Simulation summary

1. TiMoAuAl [No. 47], neutral helium interstitial, 32-atom host supercell, chemical potentials taken from the elemental phases: r2SCAN meta-GGA energy of formation 4.3 eV
2. ZrVRh6 [No. 123], neutral rhodium on the vanadium site, 32-atom host supercell, chemical potentials taken from the elemental phases: r2SCAN meta-GGA energy of formation 2.2 eV
3. hafnium germanate [No. 125], neutral oxygen vacancy, 48-atom host supercell, chemical potentials taken from the elemental phases: r²SCAN+D3(BJ) energy of formation 4.6 eV
4. V2Ru3Ir3 [No. 6], neutral iridium vacancy (site 2 of 3), 32-atom host supercell, chemical potentials taken from the elemental phases: SevenNet-l3i5 (machine-learned potential) energy of formation 2.6 eV